When Cu2Ge [I4/mmm, no. 139] is calculated with DFT (r2SCAN), the unscreened plasma energy (minimum over polarisation directions) is 6.92 eV and the lowest plasmon energy is 17.87 eV.
When a-Sb11Se82S7 (at.%) is calculated with r2SCAN with HSE06's shift, the calculated E_Tauc is 1.539 eV and the index of refraction at 1550 nm is 2.688.
We ran hybrid DFT (HSE06) on Fe on Pt's site in Na2PtSe2 [Cmc21] and found that its transition level ε(1+/0) measured from the VBM is 0.15 eV and its transition level ε(1+/0) measured down from the CBM is 1.67 eV.
We ran DFT (r2SCAN) on PtCu5Al6 [Immm] and found that its Vzz at the Pt nucleus is 3.75 ×10²¹ V/m² and its asymmetry parameter of the electric field gradient at Pt is 0.83.
We ran DFT (r2SCAN) on the 197Au Mössbauer spectrum of LiSrMgAu2 [I-4m2, no. 119] and found that its Au Mössbauer ΔEQ is -2.57 mm/s, its Vzz at the Au nucleus is -23.4 ×10²¹ V/m² and its asymmetry parameter of the electric field gradient at Au is 0.49.
When amorphous Co73Y18B9 alloy (at.%) is calculated with DFT (r2SCAN) (remark: a learned potential made the glass; the density missed its lab check), the mean coordination by solid-angle shells is 11.720 and the mean bond length by solid-angle shells is 2.649 Å.
We ran r2SCAN+SOC on La2Co2Ga [P4/mbm] and found that its lanthanum orbital moment m_orb for S ∥ a is -0.004 Bohr magnetons.
In experiments on RhP2 (P21/c), the optical gap is 1.0 eV (300 K, direct, approximate). When arsenopyrite-type rhodium diphosphide [P21/c, no. 14] is calculated with GW (G0W0@r2SCAN), the calculated electronic band gap is 0.73 eV.
We ran r2SCAN+rVV10 on MnIn2Se3S [P1, no. 1] and found that its root-mean-square displacement of Mn along one axis at 298 K is 0.127 angstrom, its root-mean-square displacement of In along one axis at 298 K is 0.122 angstrom, its root-mean-square displacement of Se along one axis at 298 K is 0.120 angstrom and its root-mean-square displacement of S along one axis at 298 K is 0.122 angstrom.
When CuPdS4 [P-1, no. 2] is calculated with r2SCAN+rVV10, the DOS at EF is 0.34 per eV per atom.
We ran r2SCAN with HSE06 band edges on an aluminum substitutional on germanium in calcium metagermanate garnet (Wyckoff position 8d at (0, 0, 0.5), chemical potential limit that minimizes the defect formation energy) (remark: further charges may be stable) and found that its formation energy E_f of the defect with charge +1 for a Fermi level at the top of the valence band is 2.53 eV, its formation energy E_f of the defect with charge 0 for a Fermi level at the top of the valence band is 1.61 eV and its formation energy E_f of the defect with charge -1 for a Fermi level at the top of the valence band is 2.81 eV.
We ran r2SCAN+rVV10 on TeS [P1] and found that its Te a-axis RMS displacement at 298 K is 0.136 angstrom, its rms displacement of Te along the b axis at 298 K is 0.145 angstrom, its rms thermal displacement of Te atoms parallel to c at 298 K is 0.114 angstrom, its S a-axis RMS displacement at 298 K is 0.158 angstrom, its rms displacement of S along the b axis at 298 K is 0.159 angstrom and its rms thermal displacement of S atoms parallel to c at 298 K is 0.116 angstrom.
We ran r2SCAN+rVV10 on Ba10Bi3Sb3 [P-62m, no. 189] and found that its in-plane electron effective mass m*ab is 1.0 m_0 and its c-axis electron effective mass is 0.38 m_0.
We ran hybrid DFT (HSE06) on the tantalum–hydrogen complex (Ta_W–H_i) in 2H-tungsten disulphide [P63/mmc, no. 194] and found that its pair binding energy (positive if bound) for n-type limit, EF = Ec is -0.08 eV.
We ran DD-RSH-CAM on an antimony substitutional on germanium in TiGeO4 [Cmmm, no. 65] (remark: further charges may be stable) and found that its transition level ε(1+/0) measured down from the CBM is 0.19 eV.
When Y2VO4(AsO4) [I-4m2, no. 119] is calculated with DFT (r2SCAN), the rms thermal displacement of O atoms parallel to c at 298 K is 0.080 angstrom and the root-mean-square displacement of oxygen perpendicular to the c axis at 298 K is 0.098 angstrom.
We ran DFT (r2SCAN) on BaCaPt4 [F-43m, no. 216] and found that its Vzz at the Pt nucleus is -27.2 ×10²¹ V/m² and its asymmetry parameter of the electric field gradient at Pt is 0.00.
We ran DFT (r2SCAN) on Na4SrHg3F12 [Im-3, no. 204] and found that its Vzz at the Hg nucleus is 55.1 ×10²¹ V/m².
We ran r2SCAN+SOC on BaCu4As2 [R-3m] (remark: The undoped crystal's own electrons and holes change the coefficient by 10 μV/K or more up to 10²¹ per cm³ at 300 K, up to 10²¹ at 600 K and up to 10²¹ at 900 K, and the second set's often at heavier doping and lower temperature too. Those values, of which some even have their sign reversed, hang on the overlap, and on giving electrons and holes the same relaxation time. r2SCAN can close a real gap) and found that its Seebeck coefficient along a at zero doping and T = 300 K is 1 μV K⁻¹ and its Seebeck coefficient along a at zero doping and T = 600 K is 7 μV K⁻¹.
When interstitial O in Ca2Ti3O8 [C2/m] (in the growth that favours it most) is calculated with r2SCAN with HSE06 band edges (remark: further charges may be stable), the formation energy E_f of the defect with charge +3 for a Fermi level at the top of the valence band is -1.34 eV and the formation energy E_f of the defect with charge +2 for a Fermi level at the top of the valence band is -0.46 eV.
We ran r2SCAN+SOC on NaMnSi2O6 [C2/c] and found that its Mn orbital moment for magnetization along [0.25 0 1] is -0.025 Bohr magnetons and its orbital magnetic moment of manganese with spins along [3 0 −1] is -0.004 Bohr magnetons.
We ran r2SCAN+rVV10 on the 197Au Mössbauer spectrum of Ba6AuP2 [C2/m, no. 12] and found that its Au Mössbauer ΔEQ is 1.99 mm/s, its Vzz at the Au nucleus is 18.5 ×10²¹ V/m² and its asymmetry parameter of the electric field gradient at Au is 0.28.
When Hf2CrCo3 [R-3m] is calculated with DFT (r2SCAN), the spin-wave stiffness coefficient is 346 meV Å² and the exchange constant A is 8.7 pJ/m.
We ran DFT (r2SCAN) on Ba12Ag6Al [Im-3, no. 204] and found that its total magnetic moment per atom is 0.02 Bohr magnetons per atom.
We ran DFT (r2SCAN) on ScMgGe [Pnma] and found that its Curie–Weiss θ is 118 K.
We ran r2SCAN+SOC on FeCo2InC [P4/mmm, no. 123] and found that its MAE/V is -0.99 MJ/m³ and its magnetocrystalline energy is -0.12 meV per magnetic atom.
We ran DFT (r2SCAN) on Y2MgMnC [P4/mmm] (remark: With all its spins parallel, the crystal lies 181 meV per spin above this order in r2SCAN, which is far more than in the model. So its spins don't follow the model, and none of these values can be relied on) and found that its Curie–Weiss θ is 56 K.
We ran r2SCAN+U on K3Co2F7 [C2, no. 5] (absolute temperature 300 K) and found that its frequency at which the normalised accumulated lattice thermal conductivity reaches 50% is 65 cm-1 and its frequency at which the normalised accumulated lattice thermal conductivity reaches 90% is 289 cm-1.
We ran DFT (r2SCAN) on KYBeF6 [P21/m] (at 300 K) and found that its percent 4-phonon contribution to τ⁻¹ of heat-carrying phonons is 21 and its percentage of κ_lat carried by phonon coherences is 35.
We ran r2SCAN with HSE06 band edges on a potassium interstitial in K4B10O15(OH)4 [C2/c, no. 15] (under the most favorable growth conditions for the defect) and found that its formation energy E_f of the defect with charge +1 for a Fermi level at the top of the valence band is -1.68 eV.
We ran DFT (r2SCAN) on YSc3Pt2 [Pmc21, no. 26] and found that its asymmetry parameter of the electric field gradient at Y is 0.12.
When BaBiRuO6 [P312, no. 149] is calculated with DFT (r2SCAN), the rms thermal displacement of O atoms parallel to c at 298 K is 0.110 angstrom and the root-mean-square displacement of oxygen perpendicular to the c axis at 298 K is 0.103 angstrom.